Nb1 P1 (No. 187)
functional: PBEsol
density of states within about 0.2 eV of the Fermi level: 0.253 states/eV per atom
mean Fermi velocity: 3.136 10⁵ m/s

MoGeSi (Cmcm)
functional: PBEsol
remark: doubtful
density of states within about 0.2 eV of the Fermi level: 0.122 states/eV per atom

infinite-layer CaCuO2
functional: PBE
density of states within about 0.2 eV of the Fermi level: 0.180 states/eV per atom
mean Fermi velocity: 6.542 10⁵ m/s
shear modulus (Hill average): 61.80 GPa
Young's modulus (Hill average): 157.8 GPa
elastic constant C11: 282.7 GPa
elastic constant C12: 146.9 GPa

Mo1 Se4 Ta1 (No. 187)
functional: PBE+D3(BJ)
density of states within about 0.2 eV of the Fermi level: 0.440 states/eV per atom

C1 N2 Ti3 (No. 164), +0.8% biaxial strain in the (0001) plane
functional: PBEsol
density of states within about 0.2 eV of the Fermi level: 0.393 states/eV per atom

Mo1 Si6 W2 (No. 12)
functional: BLYP
remark: doubtful
density of states within about 0.2 eV of the Fermi level: 0.084 states/eV per atom

Sr2BiNbO6 (P4/mmm)
functional: optB86b-vdW
density of states within about 0.2 eV of the Fermi level: 0.136 states/eV per atom

Ag1 Cu4 Ni1 (No. 6)
functional: LDA
density of states within about 0.2 eV of the Fermi level: 0.383 states/eV per atom

Ag1 Al6 Cu1 (No. 123), +1.6% biaxial strain in the (001) plane, other dimensions held
functional: PBE
density of states within about 0.2 eV of the Fermi level: 0.358 states/eV per atom

Co2 Cu1 Ni1 (No. 166)
functional: PBE
density of states within about 0.2 eV of the Fermi level: 1.027 states/eV per atom
mean Fermi velocity: 3.124 10⁵ m/s
spin polarisation near the Fermi level: -68.86 %
largest spin moment on one atom: 1.652 μB
Drude plasma energy (mean over directions): 6.291 eV
Drude plasma energy (in the basal plane): 6.620 eV

simple cubic Bi
functional: r2SCAN
density of states within about 0.2 eV of the Fermi level: 0.534 states/eV per atom
mean Fermi velocity: 17.61 10⁵ m/s

HfNb3Si3Ge (Pm)
functional: PBE
density of states within about 0.2 eV of the Fermi level: 0.572 states/eV per atom